According to HSE06-D3(BJ)//r2SCAN+rVV10, the reaction Al* + pyridine(g) → Al(py)* (py = pyridine) at a top Al atom (originally bonded to 5 F) on α-AlF3(01-12) at the pentacoordinated surface site (1.92 nm² cell) (remark: not checked against measurements) has a ligand uptake energy (negative = exothermic) of -2.14 eV.
At the RPBE//r2SCAN+rVV10 level, the reaction Ti(Me2amd)2* + H(Me2amd)(g) → Ti(Me2amd)3* + H* (on O) (Me2amd = N,N'-dimethylacetamidinate) at a top Ti atom (originally bonded to 5 O) on anatase TiO2(101) without adsorbates (1.55 nm² cell) (remark: not checked against measurements; a state may be metastable) shows a ligand uptake energy (negative = exothermic) of 0.70 eV.
According to HSE06-D3(BJ)//r2SCAN+rVV10, the reaction La(CH3COO)2* + F* + CH3COOH(g) → La(CH3COO)3* + HF(g) at a top La atom (originally bonded to 9 F) on LaF3(0001) (1.33 nm² cell) (remark: not checked against measurements) has a ligand uptake energy (negative = exothermic) of -0.25 eV.
According to ωB97M-V//r2SCAN+rVV10, the reaction Ga* + F* + Sn(acac)2(g) → Ga(acac)* + SnF(acac)(g) at a top Ga atom (originally bonded to 5 F) on GaF3(01-12) at its fivefold site (2.01 nm² cell) (remark: not checked against measurements) has a ligand uptake energy (negative = exothermic) of -1.47 eV.
At the r2SCAN+rVV10 level, the reaction ZrH* + F* + SiH4(g) → ZrH2* + SiH3F(g) at a top Zr atom (originally bonded to already come out onto the surface, 6.4 Å from its site, and has 6 F) on fluorinated m-ZrO2(-111), F areal density 18.0 × 10¹⁴ cm⁻² (in a rebuilt form of the surface, 1.33 nm² cell) (remark: not checked against measurements; includes a rearrangement of the surface; the surface has many rebuilt forms, and lower ones may exist; the surface is metastable, as it has a lower form) shows a ligand uptake energy (negative = exothermic) of 0.77 eV.
At the RPBE//r2SCAN+rVV10 level, the reaction ZnCl2(NMe3)* + NMe3(g) → ZnCl2(NMe3)2* at a top Zn atom (originally bonded to 3 O) on clean w-ZnO(10-10) (1.34 nm² cell) (remark: not checked against measurements; a state may be metastable) shows a ligand uptake energy (negative = exothermic) of 0.46 eV.
At the r2SCAN+rVV10 level, the reaction Hf(SCH3)* + Cl* + CH3SH(g) → Hf(SCH3)2* + HCl(g) at a top Hf atom (originally bonded to 4 O and 3 Cl) on chlorinated m-HfO2(-111) with 9.2 Cl/nm² (1.31 nm² cell) (remark: not checked against measurements; includes the strain of a crowded layer; may include a rearrangement of the surface) shows a ligand uptake energy (negative = exothermic) of 0.29 eV.
At the rev-vdW-DF2//r2SCAN+rVV10 level, the reaction Mg* + F* + Ga(NMe2)3(g) → Mg(NMe2)* + GaF(NMe2)2(g) at a top Mg atom (originally bonded to 5 F) on MgF2(110) (1.58 nm² cell) (remark: not checked against measurements) shows a ligand uptake energy (negative = exothermic) of 1.74 eV.
According to RPBE//r2SCAN+rVV10, the reaction Co(CH3COO)* + CH3COOH(g) → Co(CH3COO)2* + 0.5 H2(g) at the added Co atom (originally bonded to 3 Co) on Co(0001) with an adatom (1.31 nm² cell) (remark: not checked against measurements) has a ligand uptake energy (negative = exothermic) of -0.19 eV.
According to rev-vdW-DF2//r2SCAN+rVV10, the reaction Al(C2H5)2* + F* + C2H6(g) → Al(C2H5)3* + HF(g) at a top Al atom (originally bonded to 3 O and 3 F) on fluorinated α-Al2O3(0001), with 15.3 F per nm² (1.37 nm² cell) (remark: not checked against measurements) has a ligand uptake energy (negative = exothermic) of 2.75 eV.
According to rev-vdW-DF2//r2SCAN+rVV10, the reaction Sn* + F* + CH3OH(g) → Sn(OCH3)* + HF(g) at a top Sn atom (originally bonded to 6 F) on SnF4(001) (1.65 nm² cell) (remark: not checked against measurements) has a ligand uptake energy (negative = exothermic) of 0.01 eV.
At the ωB97M-V//r2SCAN+rVV10 level, the reaction Si* + CH3SH(g) → Si(SCH3)* + H* (on O) at a top Si atom (originally bonded to 4 O) on a-SiO2 carrying 1.4 free OH nm⁻² (1.45 nm² cell) (remark: not checked against measurements; one patch of a glass that a learned potential made; the site is in a strained three-membered ring; the surface is metastable, as it has a lower form) shows a ligand uptake energy (negative = exothermic) of -1.09 eV.
According to rev-vdW-DF2//r2SCAN+rVV10, the reaction Ni(acac)* + F* + Sn(acac)2(g) → Ni(acac)2* + SnF(acac)(g) at a top Ni atom (originally bonded to 5 F) on NiF2(110) (1.20 nm² cell) (remark: not checked against measurements; crowded by its periodic images) has a ligand uptake energy (negative = exothermic) of 0.12 eV.
According to rev-vdW-DF2//r2SCAN+rVV10, the reaction Sc* + F* + HCl(g) → ScCl* + HF(g) at a top Sc atom (originally bonded to 5 F) on ScF3(100) at its fivefold site (1.62 nm² cell) (remark: not checked against measurements) has a ligand uptake energy (negative = exothermic) of 0.13 eV.
According to HSE06-D3(BJ)//r2SCAN+rVV10, the reaction Al* + F* + SiCl4(g) → AlCl* + SiFCl3(g) at a top Al atom (originally bonded to 3 N and 3 F) on AlN(0001), with three F for every four top Al atoms (1.33 nm² cell) (remark: not checked against measurements; the polar slab has an unscreened field) has a ligand uptake energy (negative = exothermic) of -0.65 eV.
At the RPBE//r2SCAN+rVV10 level, the reaction In* + F* + SiCl4(g) → InCl* + SiFCl3(g) at a top In atom (originally bonded to 3 O and 3 F) on fluorinated bixbyite In2O3(111), with 3.4 F per nm² (1.78 nm² cell) (remark: not checked against measurements) shows a ligand uptake energy (negative = exothermic) of -0.64 eV.